Simulation summary

With r2SCAN+rVV10//rev-vdW-DF2, we obtain for the reaction Ru(CO)4* → Ru(CO)3* + CO* on Ru(0001) precovered with 7.9 NH per nm² (1.02 nm² cell) (remark: the same calculation in rev-vdW-DF2 missed its lab check on clean surfaces' barriers; the layer rearranges into a higher form than its reference, and a lower one may exist; the clean surface's value is doubtful) a ΔE_a,app (covered − clean), with gas-phase reference states of 0.54 eV.
Calculations on the dissociation of adsorbed RhF6 into adsorbed RhF5 and F on NH-precovered Rh(111) (6.0 NH per nm²) (supercell area of 1.01 nm²) with RPBE//rev-vdW-DF2 (remark: the layer rearranges into a higher form than its reference, and a lower one may exist; it binds differently on the clean surface) yield a ΔE_a,app (covered − clean), with gas-phase reference states of -0.24 eV.
Calculations on the reaction Ir(EtCp)(chd)* → Ir(chd)* + (EtCp)* on Ir(111) precovered with 5.6 CO per nm² (1.61 nm² cell, chd: 1,3-cyclohexadiene) with r2SCAN+rVV10//rev-vdW-DF2 (remark: the same calculation in rev-vdW-DF2 missed its lab check on clean surfaces' barriers; DFT didn't follow the whole path; the saddle is mainly another motion than the bond's breaking; the clean surface's value is doubtful) yield a ΔE_a,app (covered − clean), with gas-phase reference states of 0.11 eV.